First-principles data

compound & case & method & remark & result \\
\hline
a Ga vacancy near the interface of pseudomorphic In0.5Ga0.5As on InP(001) & 5.2 Å into the In0.5Ga0.5As from interface 1, at a site bonded to 4 As & HISS & one site in one model; a metastable level in HSE06; the defect moves or rebonds away from this site; the same calculation in HSE06 missed its lab check & transition level above valence band of In0.5Ga0.5As (+3/+2) 0.39 eV \\
an As vacancy near the interface of Al2O3 on cation-terminated In0.5Ga0.5As(001) & 2.0 Å into the In0.5Ga0.5As from interface 1, the upper cation-terminated (001) face of In0.5Ga0.5As against Al2O3, at a site bonded to 2 Ga + 2 In & HSE06 hybrid DFT & one site in one model; one charge is only metastable; includes a wider rearrangement of the stack; not converged with the cell's size; this method missed its lab check & transition level above valence band of In0.5Ga0.5As (-1/-3) 1.60 eV; transition level below conduction band of In0.5Ga0.5As (-1/-3) -1.08 eV; transition level above valence band of amorphous Al2O3 (-1/-3) 3.97 eV; transition level below conduction band of amorphous Al2O3 (-1/-3) 1.46 eV; transition level above valence band of In0.5Ga0.5As (-2/-3) 1.27 eV; transition level below conduction band of In0.5Ga0.5As (-2/-3) -0.75 eV \\